Computed values

cubic NaBr(100) covered by cubic VN(100) by r²SCAN+rVV10 (remark: this method failed a lab check: work of separation) -> work of separation 0.377 J/m²
Fm-3m RbF(100) on I4/mcm AgAuF4(100) by r²SCAN+rVV10 -> work of separation 0.521 J/m², shortest distance across 2.38 Å, interface dipole -2.37 eV
tetragonal TeO2(110) covered by monoclinic LuNbO4(010) by r²SCAN+rVV10 -> work of separation 0.580 J/m², shortest distance across 2.23 Å, interface dipole 0.799 eV
orthorhombic SrSnO3(010) covered by cubic CaSe(100) by r²SCAN+rVV10 -> work of separation 1.90 J/m², shortest distance across 2.38 Å, interface dipole 0.587 eV
cubic CaS(100) covered by face-centered cubic Pt(100) by r²SCAN+rVV10 (remark: this method failed a lab check: work of separation) -> work of separation 1.76 J/m²
cubic LiCl(100) covered by cubic TbHg(100) by r²SCAN+rVV10 (remark: this method failed a lab check: work of separation) -> work of separation 0.941 J/m²
orthorhombic IrSi(101) covered by hexagonal Mg(0001), lattice match 4 by r²SCAN+rVV10 -> work of separation 2.57 J/m², shortest distance across 2.62 Å, contact potential -1.35 eV
Im-3m Mo(111) on P-6m2 TaN(10-11) by r²SCAN+rVV10 -> work of separation 5.04 J/m², shortest distance across 2.10 Å, contact potential -0.297 eV
cubic perovskite SrMnO3(110) covered by orthorhombic perovskite NaMgF3(001), lattice match 2 by r²SCAN+rVV10 -> work of separation 2.03 J/m², shortest distance across 2.00 Å, interface dipole -0.0491 eV
orthorhombic YGe3(010) covered by rhombohedral PdCoO2(01-15) by r²SCAN+rVV10 -> work of separation 3.32 J/m², shortest distance across 2.16 Å, contact potential 1.45 eV
D019 Ti3Al(0001) covered by cubic Ca(111), lattice match 2 by r²SCAN+rVV10 -> work of separation 2.25 J/m², shortest distance across 3.00 Å, contact potential -1.07 eV
scheelite-type CaWO4(112) covered by delafossite PtCoO2(01-12) by r²SCAN+rVV10 (remark: this method failed a lab check: work of separation) -> work of separation 0.827 J/m²